r2SCAN+rVV10//rev-vdW-DF2 run on the reaction Al(N(CH3)2)* → Al* + N(CH3)2* on Al/Ru-terminated RuAl(110) (remark: the same calculation in rev-vdW-DF2 missed its lab check; the slab's lower magnetic state isn't used) finished: activation barrier from the adsorbed reactant = 0.84 eV
rev-vdW-DF2 run on step with initial state cyclo[CH(O)CHCHCHCH]* and final state CHCHCHCHCHO* on Pt (111) (remark: this method missed its lab check) finished: activation barrier from the adsorbed reactant = 0.86 eV